[HSE06 hybrid DFT] orthorhombic BaGdGe2 (Cmcm): magnetic moment = 1.97 μB/atom
[DFT (PBEsol)] rhombohedral Hf2Re3Fe (R-3m), using the Hf2Mn3Fe cell parameters: magnetic moment = 0.12 μB/atom
[r2SCAN meta-GGA] tetragonal Ni12Ag3Sn (P4/mmm): magnetic moment = 0.36 μB/atom
[DFT-LDA] AgNiI4 (C2): magnetic moment = 0.00 μB/atom